Calculated properties

* bare Ru(0001), C atom (in C3H9Si; bonded to 3 H and Si) of reacted SiMe3Cl (split into C3H9Si (on Ru) and Cl (on Ru)), coverage 0.99 per nm²: r2SCAN ΔSCF on r2SCAN+rVV10 geometries (remark: its lab check passed, but had no case like this; other products may be lower) core-level C 1s binding energy (from the Fermi level, calibrated to one measured line) 283.52 eV
* HfO2(-111) (monoclinic, clean surface), C atom (bonded to H, N and C; one of 2 alike) of intact adsorbed pyridine, adsorption density 0.76 nm⁻²: PBEsol ΔSCF on r2SCAN+rVV10 geometries (remark: its lab check passed, but had no case like this) core-level C 1s binding energy (from the vacuum level of the adsorbate-free surface, calibrated to one measured line) 291.40 eV
* α-cristobalite SiO2(101) surface with 4.9 single silanol groups per nm², C atom (in C9H17N2Zr; bonded to 3 H and N; one of 4 alike) of the adsorbed product of the step O-H* + ZrCp(NMe2)3 → O-Zr(C5H5)(NMe2)2* + HNMe2, adsorption density 0.61 nm⁻²: r2SCAN ΔSCF on r2SCAN+rVV10 geometries (remark: its lab check passed, but had no case like this; the product may have lower forms) core-level C 1s binding energy (from the vacuum level of the adsorbate-free surface, calibrated to one measured line) 291.19 eV
* clean (0001)-oriented α-Al2O3 surface, C atom (in CH3; bonded to 3 H, and to Al of the surface) of reacted ZnMe2 (split into CH3Zn (on O) and CH3 (on Al)), adsorption density 0.73 nm⁻²: HSE06 ΔSCF on r2SCAN+rVV10 geometries (remark: its lab check passed, but had no case like this; other products may be lower) core-level C 1s binding energy (from the vacuum level of the adsorbate-free surface, calibrated to one measured line) 287.48 eV